CO(a) → C(a) + O(a) over the Ni/Si-terminated NiSi(111) facet by RPBE//rev-vdW-DF2 => transition-state energy relative to the adsorbed reactant 1.39 eV, transition-state energy relative to the gas-phase reactant 0.71 eV